Computed values

InP (F-43m) with Se replacing 3.12% of the P atoms (6.1×10²⁰ cm⁻³), periodic array of neutral dopants, at the undoped r2SCAN+rVV10 lattice, no spin-orbit coupling by LAK on r²SCAN geometries (remark: the same calculation in HSE06 missed its lab check) -> theoretical change in the band gap (undoped host with as many electrons in jellium) -0.005 eV
InP (F-43m) with Mg on 1.56% of the In sites (3.1×10²⁰ cm⁻³), periodic array of neutral dopants, at the undoped r2SCAN+rVV10 lattice, no spin-orbit coupling by r2SCAN (remark: the same calculation in HSE06 missed its lab check) -> theoretical change in the band gap (undoped host with as many holes in jellium) 0.006 eV, rise of the absorption edge (undoped host with as many holes in jellium) 0.219 eV, optical effective mass (undoped host with as many holes in jellium) 0.497 m_e, unscreened plasma energy (undoped host with as many holes in jellium) 0.922 eV
GaAs (F-43m) with Te replacing 3.7% of the As atoms (8.1×10²⁰ cm⁻³), periodic array of neutral dopants, at the undoped r2SCAN lattice, no spin-orbit coupling by LAK on r²SCAN geometries (remark: the same calculation in HSE06 missed its lab check) -> theoretical change in the band gap (undoped host with as many electrons in jellium) -0.008 eV
SiGe (F-43m) with Sb replacing 3.7% of the Si atoms (8.7×10²⁰ cm⁻³), ordered alloy, periodic array of neutral dopants, at the undoped r2SCAN lattice, no spin-orbit coupling by TASK on r²SCAN geometries (remark: the same calculation in HSE06 missed its lab check) -> theoretical change in the band gap (undoped host with as many electrons in jellium) -0.029 eV, optical effective mass (undoped host with as many electrons in jellium) 0.359 m_e, unscreened plasma energy (undoped host with as many electrons in jellium) 1.82 eV
Be-substituted GaN (P63mc, Ga-site dopant fraction 2.08%, dopant density 9.2×10²⁰ cm⁻³), periodic array of neutral dopants, at the undoped r2SCAN lattice, no spin-orbit coupling by TASK on r²SCAN geometries (remark: the same calculation in HSE06 missed its lab check) -> theoretical change in the band gap (undoped host with as many holes in jellium) 0.028 eV, rise of the absorption edge (undoped host with as many holes in jellium) 0.263 eV, optical effective mass (undoped host with as many holes in jellium) 1.41 m_e, unscreened plasma energy (undoped host with as many holes in jellium) 0.945 eV
InAs (F-43m) with Zn on 3.12% of the In sites (5.6×10²⁰ cm⁻³), periodic array of neutral dopants, at the undoped r2SCAN+rVV10 lattice, no spin-orbit coupling by HSE06 on r²SCAN geometries (remark: this method missed its lab check) -> theoretical change in the band gap (undoped host with as many holes in jellium) -0.008 eV, rise of the absorption edge (undoped host with as many holes in jellium) 0.382 eV, optical effective mass (undoped host with as many holes in jellium) 0.449 m_e, unscreened plasma energy (undoped host with as many holes in jellium) 1.31 eV
WSe2 (2H polytype, P63/mmc) containing 6.7×10²⁰ Nb atoms per cm³ on 4.17% of its W lattice sites, bulk layered crystal, periodic array of neutral dopants, at the undoped r2SCAN+rVV10 lattice, no spin-orbit coupling by r²SCAN on r²SCAN+rVV10 geometries (remark: the same calculation in HSE06 missed its lab check) -> theoretical change in the band gap (undoped host with as many holes in jellium) 0.008 eV
InP (F-43m) with Cd replacing 3.7% of the In atoms (7.3×10²⁰ cm⁻³), periodic array of neutral dopants, at the undoped r2SCAN+rVV10 lattice, no spin-orbit coupling by HSE06 on r²SCAN geometries (remark: this method missed its lab check) -> theoretical change in the band gap (undoped host with as many holes in jellium) -0.012 eV, rise of the absorption edge (undoped host with as many holes in jellium) 0.377 eV, optical effective mass (undoped host with as many holes in jellium) 0.496 m_e, unscreened plasma energy (undoped host with as many holes in jellium) 1.42 eV